[r2SCAN molecular dynamics] clean (0001) face of α-Al₂O₃, recoil ejection of O from the surface, θ = 50° from the outward normal, φ random over open azimuths, O with 3 O-Al surface bonds sitting 0.14 Å beneath the highest atom, E_R = 15.08 eV, 1.37 nm² cell, T = 0 K, one trajectory: largest force drawing O back toward the surface = 2.23 eV/Å, outward normal displacement of O at peak force = 1.03 Å, off-normal flight angle at the point of O escape = 34 deg, lateral KE of the ejected O as it comes clear = 0.84 eV, kinetic energy in the slab upon escape of the oxygen atom = 1.37 eV, maximum displacement magnitude among slab atoms when the O recoil has just cleared the surface = 0.99 Å
[r2SCAN molecular dynamics] initially bare W(110), then modified (added O: 10.6 per nm²), recoil ejection of O from the surface, kick along the outward normal to the O atom, which has 3 O-W bonds to the surface and is outermost, 0.85 nm² cell at 0 K, one trajectory after a recoil of 7.486 eV: largest force drawing O back toward the surface = 5.80 eV/Å, outward normal displacement of O at peak force = 0.71 Å, off-normal flight angle at the point of O escape = 10 deg, lateral KE of the ejected O as it comes clear = 0.01 eV, kinetic energy in the slab upon escape of the oxygen atom = 0.13 eV, maximum displacement magnitude among slab atoms when the O recoil has just cleared the surface = 0.12 Å